First-principles data

formula & symmetry & method & result \\
\hline
Nb$_9$O & Im-3m, no. 229 & r²SCAN & net moment 0.00 μB/atom \\
NaScZr$_2$N$_4$ & R-3m, no. 166 & PBEsol & bulk modulus 151 GPa \\
HfNb$_2$C$_2$ & R-3m, no. 166 & r²SCAN & shear modulus 141 GPa; Young's modulus 353 GPa \\
RbZr4O2N3 & R3m & r²SCAN & net moment 0.00 μB/atom \\